LDA run on SnSi₃O₈ [Cmmm], under uniaxial strain of -2.4% in the [001] direction, other dimensions fixed finished: energy relative to the unstrained cell = 10.85 meV/atom, uniaxial stress, positive in tension = -16.68 GPa
PBE+D3 run on Bi₂SSeTe, two-dimensional crystal finished: lowest optical phonon at the zone centre (negative if imaginary) = 43.69 cm⁻¹